Calculated properties

crystal, space group, system, method, remark, result
O, P42/mnm, -, LDA, without LO-TO splitting, highest-frequency Γ mode without LO–TO splitting 1609 cm^-1
Sr2ZnO3, Pnma, -, HSE, -, lattice parameter a 7.242 angstrom; lattice parameter b 3.479 angstrom; c lattice constant 13.94 angstrom; crystallographic density Dx 5.459 g/cm3; nearest-neighbor distance averaged over all atoms 2.165 angstrom
MnBeZn2O4, I-42m, -, PET-OMat-S (machine-learned potential), -, lowest zone-center optical phonon frequency (negative if imaginary) 141.4 cm^-1
BaSrPtGa, R3m, at 2 GPa, r²SCAN, without LO-TO splitting, highest-frequency Γ mode without LO–TO splitting 192 cm^-1